Calculated properties

GaNiCuS₃ (C222₁), double counting: fixed, bands: r2scan, kelvin: 600
functional: r2SCAN+DMFT at 600 K with a fixed double counting, paramagnetic
DMFT bandgap E_g in the PM phase: 0.0 eV
largest long-lived local moment of the paramagnet along a single axis from dynamical mean-field theory: 0.47 Bohr magnetons
largest instantaneous local magnetic moment along one axis from DMFT: 1.11 Bohr magnetons

RuBiO₄ (P1)
functional: hybrid DFT (HSE06)
site magnetic moment (max.): 1.41 Bohr magnetons
saturation magnetization: 0.00 T
min(E_non-FM) − E_FM: -176 meV per magnetic atom